| Crystal | System | Method | Remark | Result |
|---|---|---|---|---|
| the reaction Ir(CH2CHCH2)3* → Ir(CH2CHCH2)2* + CH2CHCH2* on Ir(111) precovered with 1.9 CH2CHCH2 per nm² | 1.61 nm² cell | r2SCAN+rVV10//rev-vdW-DF2 | the same calculation in rev-vdW-DF2 missed its lab check on clean surfaces' barriers; any barrier to entering the layer is left out | energy of the transition state relative to the gas-phase reactant -0.76 eV |
| reaction Ru(Me-amd)2(CO)2* → Ru(CH3NC(CH3)NCH2)(Me-amd)(CO)2* + H* on Ru(10-15) precovered with 10.6 B per nm² | 1.69 nm² cell, Me-amd: N,N'-dimethylacetamidinate | rev-vdW-DF2 | this method missed its lab check on clean surfaces' barriers; the barrier may be far too high, as the path may not begin at the reactant's lowest pose; the surface itself rearranges; the search may have missed a lower arrangement of the layer | energy of the transition state relative to the gas-phase reactant -2.65 eV |
| Mo((CH3)3CN)2(N(CH3)2)2* dissociating to Mo((CH3)3CN)2(N(CH3)2)* + N(CH3)2* on Mo(321) with θ(O) = 7.8 nm⁻² | 1.67 nm² of surface per periodic cell | RPBE//rev-vdW-DF2 | the layer rearranges into a higher form than its reference, and a lower one may exist | energy of the transition state relative to the gas-phase reactant 2.08 eV; energy of the transition state less that on the clean surface, both relative to the gas 2.26 eV |
| HCHO(ads) → HCO(ads) + H(ads) on Rh(111) at a PF3 precoverage of 3.0 nm⁻² | 1.01 nm² of surface per periodic cell | optB88-vdW//rev-vdW-DF2 | the same calculation in rev-vdW-DF2 missed its lab check on clean surfaces' barriers; any barrier to entering the layer is left out | energy of the transition state relative to the gas-phase reactant -0.93 eV |
| reaction Si2Cl6* → SiCl2SiCl3* + Cl* on Si-terminated PtSi(011) (axes b < a < c) precovered with 5.1 F per nm² | 1.58 nm² of surface per periodic cell | RPBE//rev-vdW-DF2 | the layer rearranges into a higher form than its reference, and a lower one may exist | energy of the transition state relative to the gas-phase reactant 4.13 eV; energy of the transition state less that on the clean surface, both relative to the gas 2.94 eV |